- amorphous indium gallium zinc oxide with an atomic ratio of In:Ga:Zn = 1:1:2, O atom (neighbours Ga at 1.88 Å (which has 5 O), In at 2.04 Å (5 O), In at 2.18 Å (4 O); 3.87 Å from the defect) at an O vacancy holding one H (charge -1; as H on metal; the missing O was bonded to 1 In, 1 Ga and 2 Zn; nearest metals In at 1.7 Å, In at 2.1 Å, Zn at 2.2 Å, Ga at 2.7 Å and Zn at 3.2 Å): HSE06 on r²SCAN geometries (remark: such values missed their lab check; a learned potential made the glass; metals trap two of the electrons, and in HSE06 such forms are almost never as stable as charge +1; includes a lasting rearrangement of the glass) quadrupole coupling C_Q of ¹⁷O 3.69 MHz, field-gradient asymmetry η 0.55
- low-density amorphous structure of InGaZnO4 at 5.53 grams per cubic centimetre, O atom (bonded to 1 In and 2 Zn; 3.10 Å from the defect) at an O vacancy (charge +2; the missing O was bonded to 1 In, 2 Ga and 1 Zn; nearest metals In at 2.4 Å, Ga at 2.5 Å, Zn at 2.5 Å, Ga at 2.7 Å and Ga at 3.3 Å): r2SCAN (remark: such values missed their lab check; a learned potential made the glass) quadrupole coupling C_Q of ¹⁷O 5.68 MHz, field-gradient asymmetry η 0.52